First-principles data

crystal & system & functional & WBI of the Si–B bond to the leaving group & IAO-derived charge of the silicon center [e] & leaving-boron IAO charge [e] \\
\hline
second intermediate in the aqueous cleavage of the Si-B bond of Si(OH)3-BH3⁻ (a cluster model of boron-doped silicon) by water & 3 further explicit waters, in pure water, direct path with no adduct; at this point: with the bond whole & ωB97M-V/SMD//B3LYP-D4 & 0.19 & 1.84 & -0.34 \\